Calculated properties

a constant relaxation time in r2SCAN with spin-orbit coupling predicts that orthorhombic K<sub>2</sub>NaInAs<sub>2</sub> (potassium sodium indium arsenide) in Ibam (temperature: 300, doping: 20) has a Seebeck coefficient with 10²⁰ electrons per cm³ at 300 K from the bands alone of -34 μV/K and a Seebeck coefficient with 10²⁰ holes per cm³ at 300 K from the bands alone of 168 μV/K. a constant relaxation time in r2SCAN with spin-orbit coupling predicts that Na2TlBi in Fm-3m (temperature: 300, doping: 20) has a Seebeck coefficient with 10²⁰ electrons per cm³ at 300 K from the bands alone of -44 μV/K and a Seebeck coefficient with 10²⁰ holes per cm³ at 300 K from the bands alone of 90 μV/K.